r2SCAN predicts that μ-Nb₇Ni₆ (under an applied pressure of 5 GPa) has an average DOS within approximately ±0.4 eV of the Fermi level of 0.956 states/eV per atom. HSE06+D3(BJ) gives C12H12I4CuN2 (space group P-1) (remark: doubtful: a missing or small moment may come from starting with too little spin, or none) an average DOS within approximately ±0.4 eV of the Fermi level of 0.054 states/eV per atom. PBEsol predicts that Ba₂Cu₂BiAs (space group P6̄m2) (P6̄m2 atomic arrangement with 50% mixed pairs) has an average DOS within approximately ±0.4 eV of the Fermi level of 0.254 states/eV per atom and a ΔE relative to the P6̄m2 ordered structure (0% unlike pairs) of -13.30 meV/atom. SG4 predicts that ScICl (space group P1) (biaxial ε∥ = -1.5%, (001) plane) (remark: doubtful: the average over energy may be far from the value at the Fermi level itself, and can even change the other way) has an average DOS within approximately ±0.4 eV of the Fermi level of 0.663 states/eV per atom. HSE12s gives Ti₄NbW₃Cu₄ (space group Pmm2) an average DOS within approximately ±0.4 eV of the Fermi level of 0.537 states/eV per atom. r2SCAN gives Ta₅VCo₁₀ (space group Immm) (biaxial ε∥ = +1.5%, (001) plane) (remark: doubtful: it relaxed to a cell whose proportions differ from the given one's by over 8%) an average DOS within approximately ±0.4 eV of the Fermi level of 0.564 states/eV per atom, a spin polarization near the Fermi level of 38.33 %, a largest on-site spin moment of 1.679 Bohr magnetons, an elastic strain energy of 6.453 meV/atom and an average in-plane normal stress (+ tensile, − compressive) of 5.103 GPa. MS-B86bl gives PtCo2Ni9 (space group P4/mmm) (at 4 GPa) an average DOS within approximately ±0.4 eV of the Fermi level of 1.050 states/eV per atom, a spin polarization near the Fermi level of -66.42 % and a largest on-site spin moment of 1.937 Bohr magnetons. MS-B86bl gives ordered ZrS₁.₅Se₀.₂₅Te₀.₂₅ (space group P3m1) (constrained to the Pt₄S₆SeTe lattice) an average DOS within approximately ±0.4 eV of the Fermi level of 0.229 states/eV per atom. r2SCAN predicts that Cu₂SiSe₃ (space group Cm) (Cm configuration) has an average DOS within approximately ±0.4 eV of the Fermi level of 0.253 states/eV per atom and a configurational energy (Cc ordering taken as zero) of 103.6 meV/atom. optB88-vdW predicts that orthorhombic MnCoSi (space group Pnma) (biaxially strained by +3% in the (001) plane, cell otherwise fixed) has an average DOS within approximately ±0.4 eV of the Fermi level of 0.657 states/eV per atom, a spin polarization near the Fermi level of -26.05 % and a largest on-site spin moment of 3.026 Bohr magnetons. Measurements on unstrained MnCoSi (TiNiSi type, Pnma) find an ordered moment of 2.6 μB (for Mn). PBEsol gives Hf3TiP4 (space group P2/c) an average DOS within approximately ±0.4 eV of the Fermi level of 0.487 states/eV per atom and an energy per atom referenced to the P6̄m2 structure of 79.91 meV/atom. N12 gives Y₅Ti₃N₈ (space group R3̄m) (-1.6% uniaxial strain parallel to [11̄00]) an average DOS within approximately ±0.4 eV of the Fermi level of 0.275 states/eV per atom, an elastic strain energy of 3.423 meV/atom and a uniaxial stress σ (positive in tension) of -5.543 GPa. revTPSS gives ordered Nb₀.₅Ta₁.₅C (space group C2/m) an average DOS within approximately ±0.4 eV of the Fermi level of 0.314 states/eV per atom. r2SCAN predicts that Mg₄Hg₂STe₅ (space group P3m1) has an average DOS within approximately ±0.4 eV of the Fermi level of 0.255 states/eV per atom. HSE06 gives Zr₃Co₃Zn₂Hg (space group Amm2) (biaxial ε∥ = -3%, (001) plane) an average DOS within approximately ±0.4 eV of the Fermi level of 0.380 states/eV per atom, a spin polarization near the Fermi level of 9.57 % and a largest on-site spin moment of 1.766 Bohr magnetons. mBEEF gives ordered Zr₀.₃₇₅Hf₀.₆₂₅Si (space group Pm) an average DOS within approximately ±0.4 eV of the Fermi level of 0.269 states/eV per atom.